RbPbCl$_{3}$ (space group R$\bar{3}$c); PET-OMat-S (machine-learned potential); volume: 35.4 Å³ per atom
TiNb$_{3}$Co$_{8}$ (space group P3m1); r²SCAN (remark: doubtful); density of states within about 0.4 eV of the Fermi level: 1.284 states/eV per atom; spin polarisation near the Fermi level: -17.79 %; largest spin moment on one atom: 1.500 μB
Cu$_{2}$ZnSiTe$_{4}$ (space group Fmm2); HSE; onset of strong absorption (10 per μm): 1.903 eV; reflectance at 589 nm: 32.80 %; refractive index at 589 nm: 3.532; extinction coefficient at 589 nm: 0.696; refractive index at 193 nm: 2.050; extinction coefficient at 193 nm: 2.287
Ag3Cu3Pt (space group Cmcm); r²SCAN; volume: 14.6 Å³ per atom
C$_{10}$H$_{12}$P$_{2}$O$_{4}$ (space group P$\bar{1}$), pressurized to 1 GPa; r2SCAN+D3(BJ); mean electron mass: 1.41 electron masses
Na$_{2}$Se$_{5}$ (space group C2/m); HSE; calculated smallest direct gap: 1.610 eV; median energy of the optical transitions: 3.555 eV
CH4N2S (space group Pmc21); HSE06+D3; longest distance from N to its first shell of neighbours: 1.016 Å
Ti$_{6}$Al$_{2}$P (space group P$\bar{6}$2m); r²SCAN; density: 4.237 g/cm³; mean distance to the nearest neighbour: 2.613 Å; lattice constant a: 7.133 Å; lattice constant c: 3.310 Å; mean distance from the Al site to its 9 nearest neighbours: 2.738 Å